DFT results

anatase-phase TiO2 with 4 Al substituted for Ti and 2 O atoms removed in a cell of 12 formula units, minimum-energy configuration among those examined, no residual stress, sp. gr. C2/c by r2SCAN+rVV10 (remark: not checked against measurements) → fractional contribution of oxygen to the valence band edge 0.95, fractional contribution of titanium to the valence band edge 0.05, titanium character of the conduction-band-edge states 0.90, oxygen character of the conduction-band-edge states 0.09
reaction Rh(C2H4)2(acac)(g) + 3/2 N2H4(g) → Rh(s) + 2 C2H4(g) + 3 HCN(g) + 2 CO(g) + 5 H2(g), acac: acetylacetonate by ωB97M-V with measured sublimation enthalpies (remark: this method missed its lab check) → reaction enthalpy at 298 K 4.25 eV
orthorhombic hafnium oxide HfO2 (Pca21), H(i), spin-polarized, total moment 0 μB at charge state +1 and 1 μB at charge state 0 by HSE06 (remark: one charge is never the lowest (negative U); such energies were too low in their lab check) → vertical electron photoionization energy of the defect in charge state 0 2.20 eV, vertical emission energy for radiative hole capture at charge state 0 3.89 eV
gaseous Te(NMe2)2, name: bis(dimethylamido)tellurium by ωB97M-V without VV10//ωB97X-D3(BJ) → μ_tot 1.29 D
CH3CH* fragmentation step giving CH3* + CH* on a RhAl(110) slab with an Al/Rh mixed termination by rev-vdW-DF2 → C–C separation in the transition state of the bond undergoing scission 2.25 Å, transition-state imaginary-mode wavenumber with immobile slab atoms, sign dropped 327 cm⁻¹, net charge on the adsorbate at the saddle point (Bader partitioning) -0.95 e, ZPE correction to the forward barrier -0.08 eV
tetragonal Re-Al compound Re2Al (I4/mmm), antisite disorder, S_LRO = -0.01, versus 1 for the ordered crystal and 0 for random site occupancy by PBEsol (remark: a cell changed shape, which a film might not allow) → ρ 15.4 g/cc, volume change relative to the perfect crystal with the same number of lattice sites (uncertainty at least 0.5 percentage points) 1.9 %
CHCHCH(ads) → C2H2(ads) + CH(ads) on Al-terminated theta-CuAl2(001) by harmonic transition-state theory on optB88-vdW//rev-vdW-DF2 (remark: the same calculation in rev-vdW-DF2 missed its lab check on barriers; a much lower path may exist) → log10(k1/s⁻¹), forward step, T = 200 °C -3.5, log10(k1/s⁻¹), forward step, T = 300 °C -0.6, log10(k1/s⁻¹), forward step, T = 400 °C 1.4, common logarithm of the rate constant of the back reaction in s⁻¹ per site, at 300 °C and unit coverages -0.7
InGaZnO4 (amorphous), H atom (neighbours Ga at 1.58 Å (which has 3 O), In at 2.43 Å (4 O); nearest O at 2.61 and 2.83 Å) at an O vacancy holding one H (charge +1; as H on metal; the missing O was bonded to 1 In, 1 Ga and 1 Zn; nearest metals Ga at 1.8 Å, Zn at 2.1 Å, In at 2.4 Å, Zn at 3.0 Å and Ga at 3.5 Å) by LAK on r2SCAN geometries (remark: such values missed their lab check, which had only other elements; a learned potential made the glass; includes a lasting rearrangement of the glass) → nuclear quadrupole coupling constant C_Q of ²H 0.072 MHz, asymmetry parameter η of the electric field gradient tensor 0.10
H_i in a-In-Ga-Zn-O (In:Ga:Zn = 3:1:1), number of atoms: 168, sample index: 7 by r2SCAN + transition-state theory (remark: a learned potential made the glass; not checked against measurements) → DH/DD at 100 °C 2.9, DH/DD at 200 °C 2.3, DH/DD at 300 °C 2.0, DH/DD at 400 °C 1.8
gaseous SiFCl, name: chlorofluorosilylene by binary-encounter-Bethe (BEB) theory on Hartree-Fock orbitals with an ωB97M-V threshold (remark: not checked against measurements) → electron energy at the peak of the ionisation cross section 74 eV
the reaction CH3NCH2* → CH3NCH* + H* on Si-terminated C54-TiSi2(111) by rev-vdW-DF2 → length of the breaking C-H bond in the transition state 1.67 Å, transition-state imaginary-mode wavenumber with immobile slab atoms, sign dropped 894 cm⁻¹, net charge on the adsorbate at the saddle point (Bader partitioning) -1.61 e, ZPE correction to the forward barrier -0.16 eV
Si, Ag(Si), charge -1, spin 1, about C3v symmetry, nucleus: Si with 3 Si at 2.32 to 2.35 Å and 1 Ag at 2.46 Å, 2.46 Å from the atom with the most spin, mean of 3 alike by r2SCAN on HSE06 geometries (remark: the ground state is unsure) → site spin magnetisation (Voronoi-cell integration) 0.279 electrons